[DFT (r2SCAN)] Nb2Ti2CN3 (space group Cmmm): density of states within about 0.2 eV of the Fermi level = 0.376 states/eV per atom
[DFT-PBE] TiNbCo4 (space group F-43m): density of states within about 0.2 eV of the Fermi level = 1.491 states/eV per atom, spin polarisation near the Fermi level = -7.68 %, largest spin moment on one atom = 0.335 μB
[DFT-PBE] PdNiGe2 (space group P2_1/m), +1% (001) biaxial strain: density of states within about 0.2 eV of the Fermi level = 0.359 states/eV per atom, energy relative to the unstrained cell = 1.438 meV/atom, mean in-plane stress, positive in tension = 1.587 GPa
[DFT-PBEsol] HfMnGe (space group P-62m), +1.5% uniaxial strain along [0001]: density of states within about 0.2 eV of the Fermi level = 0.879 states/eV per atom, energy relative to the unstrained cell = 1.696 meV/atom, uniaxial stress, positive in tension = 1.925 GPa
[rev-vdW-DF2] TaReS2Te2 (space group P-6m2): density of states within about 0.2 eV of the Fermi level = 0.596 states/eV per atom
[optB88-vdW] NaAsTe2 (space group P4/mbm), at 4.5 GPa: density of states within about 0.2 eV of the Fermi level = 0.533 states/eV per atom
[WC] Pd2Au3In2Sb3 (space group P2/m): density of states within about 0.2 eV of the Fermi level = 0.405 states/eV per atom
[vdW-DF-cx] WPBr (space group P-6m2): density of states within about 0.2 eV of the Fermi level = 0.818 states/eV per atom
[DFT-PBEsol] W3Ge2Si4 (space group Cm): density of states within about 0.2 eV of the Fermi level = 0.122 states/eV per atom
[DFT (LDA)] CuO (space group P4_2/mmc): density of states within about 0.2 eV of the Fermi level = 0.540 states/eV per atom, mean Fermi velocity = 3.062 10⁵ m/s
[DFT-PBE] ordered TiSi0.5Ge0.5 (space group Pmmm), -2.4% (100) biaxial strain: density of states within about 0.2 eV of the Fermi level = 0.603 states/eV per atom, energy relative to the unstrained cell = 10.63 meV/atom, mean in-plane stress, positive in tension = -4.555 GPa
[DFT-PBEsol] Li4NbO4 (space group I4/m), uniaxial [100] strain of +3% (remark: doubtful): density of states within about 0.2 eV of the Fermi level = 0.028 states/eV per atom